PBEsol gives lithium niobate (P21/c) (uniaxial [100] strain of -0.75%) a unit-cell edge length a of 6.153 Å, a b-axis lattice constant of 8.208 Å, a c of 9.430 Å, a ρ of 4.124 g/cc, a mean nearest-neighbor separation of 1.901 Å and a minimum first-shell coordination distance d_min of Li of 1.899 Å. When unstrained LiNbO3 (R3c) is measured, the density is 4.6 g/cm³.
PBE+U predicts that AgCrF6Mg (P321) has a unit-cell edge length a of 9.241 Å and a c of 4.682 Å.